Simulation summary

PBEsol gives a Mo<sub>Nb</sub> center (site 2 of 2) in GeMgNb<sub>2</sub>O<sub>8</sub> [Cm] (1 in 8) a calculated width of the largest electronic gap close to E<sub>F</sub> of 1.907 eV and a calculated gap between the highest occupied and lowest unoccupied levels of 0.771 eV.
r2SCAN predicts that a Ga<sub>C</sub><sup>×</sup> center in C<sub>2</sub>GaTi<sub>4</sub> [Cmcm] (42-atom cell, from the pure elements) has a defect formation energy of 3.95 eV.
PBEsol predicts that Ta<sub>2</sub>W(110) [Cmcm] (9.4 Å film) has a density of states within about 0.2 eV of the Fermi energy of 1.007 states/eV per atom.
SCAN gives the (001) surface of LiO2 [Pbca] (3.7 Å film) an E<sub>vac</sub> − E<sub>VBM</sub> of 6.54 eV.
r2SCAN predicts that AgPd<sub>5</sub>Sc<sub>4</sub>(110) [P4/mmm] (7.0 Å film) has a mean nearest-neighbour (NN) spacing of 2.730 Å, a slab thickness between the outermost nuclei of 4.719 Å and a shortest interatomic distance of 2.642 Å.
PBEsol predicts that IrNaS<sub>2</sub> [P-3m1] has a Debye temperature derived from elastic moduli of 315.8 K.
rMS-RPBEl predicts that a Fe<sub>Mg</sub> center in La<sub>2</sub>MgN<sub>2</sub> [I4/mmm] (1 in 5) (remark: doubtful: it includes the strain energy of another functional's geometry) has a substitution energy of 0.21 eV.
r2SCAN predicts that a Li<sub>Pd</sub> center (site 3 of 7) in Cu<sub>3</sub>Pd<sub>13</sub> [Amm2] (1 in 26) has a substitution energy of -1.01 eV.
SevenNet-0 (machine-learned potential) gives a Pb<sub>Fe</sub> center (4-fold site) in B<sub>2</sub>Fe<sub>5</sub>Si [Fmmm] (1 in 20) a substitution energy of 6.13 eV.
PET-MAD-S 1.6 (machine-learned potential) predicts that a V<sub>Cu</sub><sup>×</sup> center (site 1 of 2) in CuSr [Pnma] (32-atom cell, Cu-rich) has a defect formation energy of 0.42 eV.
r2SCAN gives D1a MoNi<sub>4</sub>(100) (5.7 Å film) a density of states within about 0.2 eV of the Fermi energy of 1.267 states/eV per atom.
r²SCAN+SOC gives a V<sub>N</sub><sup>×</sup> center (site 7 of 8) in HfN<sub>8</sub>Nb<sub>5</sub>Ta<sub>2</sub> [P1] (32-atom cell) a density of states within about 0.4 eV of the Fermi energy of 0.361 states/eV per atom.
r2SCAN gives a Br<sub>Te</sub> center in OsSc<sub>6</sub>Te<sub>2</sub> [P-62m] (1 in 6) a substitution energy of 1.14 eV.
r2SCAN gives As<sub>2</sub>La<sub>6</sub>P<sub>3</sub>Se [P-1] a unit-cell edge length a of 4.320 Å, a cell parameter along the b axis of 8.664 Å and a c-axis lattice parameter of 9.672 Å.
HSE06 predicts that a P<sub>N</sub> center (next to 1 Si) in Ge<sub>4</sub>HfN<sub>8</sub>Si [R3m] (1 in 32) has a calculated width of the largest electronic gap close to E<sub>F</sub> of 1.448 eV and a calculated gap between the highest occupied and lowest unoccupied levels of 1.448 eV.
r2SCAN predicts that Ca<sub>2</sub>Ir<sub>3</sub>PtSi<sub>4</sub> [C222] has a density of states within about 0.4 eV of the Fermi energy of 0.441 states/eV per atom.